DFT results

SrCaPt2Ga in Imm2, -1% biaxial strain in the (010) plane; optB88-vdW; density of states within about 0.2 eV of the Fermi level 0.394 states/eV per atom
Ni5Pd in R32; HSE06; density of states within about 0.2 eV of the Fermi level 0.309 states/eV per atom; spin polarisation near the Fermi level -30.54 %; largest spin moment on one atom 0.968 μB
orthorhombic Y3Cu2 in Cmmm; LDA (VWN); density of states within about 0.2 eV of the Fermi level 1.042 states/eV per atom
4H-silver, (0001) in-plane biaxial strain of +1%; HSE06; density of states within about 0.2 eV of the Fermi level 0.242 states/eV per atom; mean Fermi velocity 14.76 10⁵ m/s; mean in-plane stress, positive in tension 1.611 GPa